When the gas-phase protolysis W((CH3)3CN)2(N(CH3)2)2 + N2H4 → W((CH3)3CN)2(N(CH3)2)(NH2NH) + HN(CH3)2 is calculated with ωB97X-D3(BJ), the r(W–N) of the reacting bond in the first reactant is 1.97 angstrom, the W–N Mayer bond order in the first reactant (reacting bond) is 1.06, the Hirshfeld partial charge on the W atom of the first reactant is 0.65 e, the length of the reacting H–N bond in the second reactant is 1.02 angstrom and the second-reactant Mayer bond order for the H–N bond that undergoes reaction is 0.99.